[LDA] linzhiite (FeSi2), (001) surface plane, 15.3 Å film: electronic DOS in a window of about ±0.2 eV centered on the Fermi energy = 0.492 states/eV per atom
[HSE06] trigonal WMoC (10-10) (space group P-3m1, no. 164), 7.9 Å film: electronic DOS in a window of about ±0.2 eV centered on the Fermi energy = 0.488 states/eV per atom
[r2SCAN+SOC] hexagonal Ca2Pd (space group P-62m, no. 189): electronic DOS in a window of about ±0.2 eV centered on the Fermi energy = 0.499 states/eV per atom
[HSE06] monoclinic Ni3In4 (110) (space group C2/m, no. 12), 7.8 Å film (remark: doubtful): electronic DOS in a window of about ±0.2 eV centered on the Fermi energy = 0.460 states/eV per atom
[PBEsol] tetragonal LaCoSb2 (101) (space group P4/nmm, no. 129), 4.0 Å film: electronic DOS in a window of about ±0.2 eV centered on the Fermi energy = 0.540 states/eV per atom, maximum local spin moment = 0.000 μB
[vdW-DF-C09] orthorhombic Pd3Se2 (100) (space group Cmcm, no. 63), 3.6 Å film: electronic DOS in a window of about ±0.2 eV centered on the Fermi energy = 0.622 states/eV per atom
[r2SCAN+SOC] tetragonal Rh2Pt3 (space group I4/mmm, no. 139): electronic DOS in a window of about ±0.2 eV centered on the Fermi energy = 1.610 states/eV per atom
[HSE06] tetragonal YAg8 (space group I4/mmm, no. 139): electronic DOS in a window of about ±0.2 eV centered on the Fermi energy = 0.332 states/eV per atom